am-InGaZnO₄, O atom (bonded to 1 In and 2 Ga; 3.96 Å from the defect) at interstitial H (charge -1; as H on metal; nearest metals Zn at 1.6 Å, In at 2.1 Å, Zn at 2.8 Å, In at 3.0 Å and Ga at 3.3 Å); r2SCAN (remark: such values missed their lab check; a learned potential made the glass; usually not the lowest form at this charge); C_Q(¹⁷O): -3.77 MHz; asymmetry parameter of the nuclear quadrupole interaction: 0.89